{"compound": "Ag₂ZnPbS₄", "space_group": "I4̄", "system": "(001) plane strained biaxially by -1%", "method": "PBEsol", "lowest ω_opt(Γ) (< 0 if imaginary) [cm^-1]": 33.86}
{"compound": "ScPtPd₂", "space_group": "P4/mmm", "method": "HISS", "volume [Å3/atom]": 15.7}
{"compound": "HfTa2", "space_group": "P-6m2", "method": "vdW-DF3-opt1", "volume [Å3/atom]": 18.8}
{"compound": "PdTaNbS₄Se₂", "space_group": "Cm", "method": "rVV10", "density of electronic states g(E) within roughly 0.4 eV on either side of the Fermi level [states/eV per atom]": 0.178, "maximum phonon frequency at Γ (simulation cell) [cm^-1]": 358.1, "enthalpy of mixing ΔH_mix from the C2/m end members PdTa₂S₄Se₂ and PdNb₂S₄Se₂ [meV per atom]": -0.190}
{"compound": "HfIrPtAu", "space_group": "Pmmm", "method": "HSE06", "volume [Å3/atom]": 16.2}
{"compound": "TaNbCr₄", "space_group": "F4̄3m", "system": "using the HfNbCr₄ cell parameters", "method": "PBEsol", "remark": "without LO-TO splitting", "ω_max(Γ) [cm^-1]": 394}
{"compound": "LaPdGa₂Si", "space_group": "I4mm", "method": "PET-MAD-S 1.6 (machine-learned potential)", "incompressibility [GPa]": 84}
{"compound": "Cd2HgS2Te", "space_group": "Imm2", "method": "LDA", "lowest ω_opt(Γ) (< 0 if imaginary) [cm^-1]": 29.59}